DFT results

Calculations on an O vacancy capturing one H in amorphous In-W-O (In:W = 14:1) (averaged across sites) with HSE06 + transition-state theory with r²SCAN prefactors (remark: a learned potential made the glass; not checked against measurements; only 6 of 12 sites gave a value; in r2SCAN it would probably ionise first at most sites) yield an order of magnitude (log10) of the per-second rate of the lowest-barrier hop from H on metal to hydroxyl at 100 °C, charge +1 of -3.9, an order of magnitude (log10) of the per-second rate of the lowest-barrier hop from H on metal to hydroxyl at 250 °C, charge +1 of 0.9 and an order of magnitude (log10) of the per-second rate of the lowest-barrier hop from H on metal to hydroxyl at 400 °C, charge +1 of 3.7.
Calculations on substitutional F on the O site in amorphous In-Ga-O (In:Ga = 3:1) (averaged across sites) with HSE06 + transition-state theory with r²SCAN prefactors (remark: a learned potential made the glass; not checked against measurements; a lower hop is often missed; one hop doesn't show how mobile it is) yield a log10 of the F jump frequency per second via the lowest-barrier path, q = +1, at 100 °C of -10.5, a log10 of the F jump frequency per second via the lowest-barrier path, q = +1, at 250 °C of -3.7 and a log10 of the F jump frequency per second via the lowest-barrier path, q = +1, at 400 °C of 0.0.
With r²SCAN + transition-state theory, we obtain for an intact O2 molecule in the interstitial space of amorphous In–Ga–Zn oxide (In/Ga/Zn = 1/2/1) (mean over sites beside voids) (remark: a learned potential made the glass; not checked against measurements; it may sooner change its charge at most sites; a lower hop is often missed; one hop doesn't show how mobile it is) a common logarithm of the O2 jump rate over the lowest barrier, per second, 100 °C, charge state 0 of -12.2, a common logarithm of the O2 jump rate over the lowest barrier, per second, 250 °C, charge state 0 of -5.1 and a common logarithm of the O2 jump rate over the lowest barrier, per second, 400 °C, charge state 0 of -1.2.
With HISS + transition-state theory with r²SCAN prefactors, we obtain for an interstitial N2 molecule in amorphous In-Ga-Zn oxide (In:Ga:Zn = 2:2:1) (mean over sites beside voids) (remark: a learned potential made the glass; not checked against measurements; a lower hop is often missed; one hop doesn't show how mobile it is) a common logarithm of the N2 jump rate over the lowest barrier, per second, 100 °C, charge state 0 of -5.2, a common logarithm of the N2 jump rate over the lowest barrier, per second, 250 °C, charge state 0 of -0.1 and a common logarithm of the N2 jump rate over the lowest barrier, per second, 400 °C, charge state 0 of 2.7.